First-principles data

crystal  symmetry  system  functional  remark  magnetic moment per atom [μB/atom]
cubic PbVO3  Pm-3m  spins alternating (111) planes  DFT-PBE  -  0.00
WMoCo6  P-6m2  at p = 15 GPa  DFT-PBEsol  -  0.13
KLaRu2Se6  P4/mmm  -  DFT-PBE  -  0.20
NiAs-type CrSb  -  at p = 5 GPa  DFT (r2SCAN)  -  1.53
MnFeCoPd  Amm2  -  DFT-PBEsol  -  2.19
TaMn2  P63/mmc  -  DFT-PBEsol  doubtful  0.07
MnCu3  Cmmm  -  DFT (LDA)  not the ground state  0.85
W2TiReS8  P3m1  -1% strain applied along the [11-20] axis  DFT-PBEsol  -  0.00
Ru2Co2PdNi3  Pmm2  -  DFT (r2SCAN)  -  1.23
CuMn2BiTe4  Cm  +4.5% biaxial strain in the (010) plane  DFT (LDA)  -  1.22
Ti2VWMn4  R-3m  -  AM05  -  0.00
WTi2ReS8  P-6m2  +1.6% biaxial strain in (0001), no Poisson relaxation  PBE+D3(BJ)  doubtful: the cells may be in different spin or electronic states, so their differences needn't come from the stated change  0.01
CrTeO3F  P21/c  -  PBE+U  -  0.50
CrAl3O6  R3  at p = 1.5 GPa  SCAN  -  0.30
CoAgCu2  Pmm2  under uniaxial strain of +1.6% in the [001] direction, other dimensions fixed  DFT-PBEsol  -  0.40
NiAl2O4  Fd-3m  -1.5% uniaxial strain along [110]  DFT-PBEsol  -  0.29
Mn2Fe3Co3  Pmm2  +3.6% strain applied along the [100] axis  DFT-PBEsol  doubtful  0.39
FeCo2  R3m  -  vdW-DF2  -  1.87
InCrBr3  P21/c  -0.5% biaxial strain in the (001) plane  rev-vdW-DF2  -  0.80
Pr2O3  P-3m1  under uniaxial strain of +1% in the [0001] direction, other dimensions fixed  MS2  -  0.80
CoAu  R-3m  -  DFT-PBEsol  -  0.88
Mg4GdZn2Al6  Immm  -  PBE+U  -  0.00
Mn2SSe  C2/m  +1.6% strain applied along the [001] axis  hybrid DFT (HSE06)  -  0.00
RuCo2Cu  Cm  -1.5% (100) biaxial strain  DFT-PBEsol  -  0.85